Computed values

Calculations on a freestanding sheet of CdGeSe3 in R3m (1-layer) with rVV10 yield a formation energy from the elements of -0.1 eV atom⁻¹.
With LDA, we obtain for Pb4Zr2TiSnO12 in I4mm (remark: doubtful: the cell and its end members may not have kept one structure) a Pb2ZrTiO6–Pb2ZrSnO6 mixing energy (P4mm endmembers as reference) of 0.225 meV/atom.
With PET-OMat-S+D3(BJ) (machine-learned potential), we obtain for Ga3P3H2 in R3m a formation energy from the elements of -0.2 eV atom⁻¹.
With MEAM (force field), we obtain for a (110)-oriented TiN surface (t_film = 6.0 Å) a surface energy per unit area of 2.4 J m⁻².